Simulation summary

RhF4 (Fdd2, no. 43) by r2SCAN -> mean phonon frequency 320 cm-1, Debye temperature of the mean phonon frequency 615 K, widest phonon gap 113 cm-1, zero point energy 59.6 meV/atom, isochoric specific heat at 298 K 0.556 J/(g K)
Cr2WF8 (P-1, no. 2) by r2SCAN+U -> mean phonon frequency (Cr) 222 cm-1, mean phonon frequency (W) 173 cm-1, mean phonon frequency (F) 297 cm-1
RbSm(CO3)2 (C2/c, no. 15) by r2SCAN -> mean phonon frequency (Rb) 86 cm-1, mean phonon frequency (Sm) 138 cm-1, mean phonon frequency (C) 1008 cm-1, mean phonon frequency (O) 490 cm-1
WOBr4 (I4, no. 79) by r2SCAN+rVV10 -> mean phonon frequency (W) 160 cm-1, mean phonon frequency (O) 491 cm-1, mean phonon frequency (Br) 120 cm-1
SrAlTaO5 (C2/c, no. 15) by r2SCAN -> mean phonon frequency (Sr) 138 cm-1, mean phonon frequency (Al) 472 cm-1, mean phonon frequency (Ta) 182 cm-1, mean phonon frequency (O) 459 cm-1
thiospinel MnSc2S4 by r2SCAN -> mean phonon frequency (Mn) 162 cm-1, mean phonon frequency (Sc) 209 cm-1, mean phonon frequency (S) 240 cm-1
Co2N (Pnnm, no. 58) by r2SCAN -> mean phonon frequency 295 cm-1, Debye temperature of the mean phonon frequency 567 K, widest phonon gap 91 cm-1, zero point energy 54.9 meV/atom, isochoric specific heat at 298 K 0.467 J/(g K)
chalcopyrite CdSiSb2 by r2SCAN+rVV10 -> mean phonon frequency (Cd) 99 cm-1, mean phonon frequency (Si) 302 cm-1, mean phonon frequency (Sb) 122 cm-1
CaRh2O4 (Pnma, no. 62) by r2SCAN -> mean phonon frequency (Ca) 228 cm-1, mean phonon frequency (Rh) 252 cm-1, mean phonon frequency (O) 476 cm-1
LaAuO2 (Immm, no. 71) by r2SCAN -> mean phonon frequency (La) 137 cm-1, mean phonon frequency (Au) 95 cm-1, mean phonon frequency (O) 391 cm-1
Ir2S3 (Pbcn, no. 60) by r2SCAN -> mean phonon frequency (Ir) 156 cm-1, mean phonon frequency (S) 360 cm-1
In2SiS3 (P-1, no. 2) by r2SCAN+rVV10 -> mean phonon frequency (In) 60 cm-1, mean phonon frequency (Si) 384 cm-1, mean phonon frequency (S) 227 cm-1